DFT results

[r2SCAN] (101)-oriented tetragonal Ag2Cu5 surface in I4/mmm, 8.2 Å thick film: E_surf = 1.51 J/m^2
[r2SCAN] HfSiC2 in Pmc21, (010) surface, 12.4 Å film: E_surf = 2.24 J/m^2
[PBEsol] (110)-oriented orthorhombic PbBrI surface in Pnma, 10.0 Å thick film: E_surf = 0.23 J/m^2
[HISS] cubic vanadium (V) in Im-3m, (10-11)-oriented surface, 10.2 Å thick film (remark: doubtful: it includes the strain energy of another functional's geometry): E_surf = 2.69 J/m^2 [experiment: V (bcc, Im-3m): mean surface energy 2.5 J/m²]
[WC] (110)-oriented orthorhombic ZrNiB4 surface in Cmmm, 11.2 Å thick film (remark: doubtful: it includes the strain energy of another functional's geometry): E_surf = 3.34 J/m^2
[vdW-DF] MnFe2PdNi2 in P4mm, (110) surface, 7.4 Å film (remark: doubtful: it includes the strain energy of another functional's geometry): E_surf = 1.75 J/m^2
[LDA] SrCaGa2 in Amm2, (010) surface, 4.1 Å film (remark: doubtful: it includes the strain energy of another functional's geometry): E_surf = 0.82 J/m^2
[LDA] stannite Cu2HgSiTe4 in I-42m, (100) surface, 6.1 Å film (remark: doubtful: it includes the strain energy of another functional's geometry): E_surf = 0.70 J/m^2
[PET-OMAD-S (machine-learned potential)] Zr2Sb in I4/mmm, (100) surface, 4.1 Å film: E_surf = 1.53 J/m^2
[SevenNet-l3i5 (machine-learned potential)] (100)-oriented tetragonal FeIr2Ni surface in I-4m2, 3.6 Å thick film: E_surf = 0.94 J/m^2
[PET-OMat-S (machine-learned potential)] Hf4GeSi in P4/mcc, (101) surface, 4.1 Å film: E_surf = 1.95 J/m^2
[HSE06] (100)-oriented tetragonal Fe2CoPt surface in I-4m2, 5.4 Å thick film (remark: doubtful: it includes the strain energy of another functional's geometry): E_surf = 1.82 J/m^2
[TM] (110)-oriented tetragonal TiPt2Cu surface in P4/mmm, 11.4 Å thick film (remark: doubtful: it includes the strain energy of another functional's geometry): E_surf = 1.86 J/m^2
[LAK] orthorhombic chromium disilicide (CrSi2) in Fddd, (001)-oriented surface, 10.5 Å thick film (remark: doubtful: it includes the strain energy of another functional's geometry): E_surf = 1.37 J/m^2
[r2SCAN] MgZn3O4 in Cmcm, (010) surface, 7.8 Å film: E_surf = 2.87 J/m^2
[PBEsol] (110)-oriented cubic MgScCuZn surface in F-43m, 6.8 Å thick film: E_surf = 1.38 J/m^2
[r2SCAN] TiMo2Ga2 in P4/mbm, (100) surface, 10.0 Å film: E_surf = 2.76 J/m^2
[HSE06] NpS in Fm-3m, (001) surface, 8.1 Å film (remark: doubtful: it includes the strain energy of another functional's geometry): E_surf = 0.07 J/m^2
[LDA] (110)-oriented cubic MgNbCo2 surface in Fm-3m, 10.6 Å thick film (remark: doubtful: it includes the strain energy of another functional's geometry): E_surf = 2.16 J/m^2
[r2SCAN] ScNb2B4 in Immm, (010) surface, 5.0 Å film: E_surf = 3.84 J/m^2
[PBEsol] (110)-oriented cubic Ti2CrIr surface in Fm-3m, 8.6 Å thick film: E_surf = 2.72 J/m^2
[r²SCAN+D3(BJ)] (100)-oriented monoclinic InGa3Al2N6 surface in C2, 9.6 Å thick film (remark: doubtful: it includes the strain energy of another functional's geometry): E_surf = 2.37 J/m^2
[optPBE-vdW] (100)-oriented tetragonal SrYSb surface in I4/mmm, 9.5 Å thick film (remark: doubtful: it includes the strain energy of another functional's geometry): E_surf = 0.79 J/m^2
[HISS+SOC] (11-20)-oriented trigonal BaTlAs surface in P3m1, 11.5 Å thick film (remark: doubtful: it includes the strain energy of another functional's geometry): E_surf = 0.45 J/m^2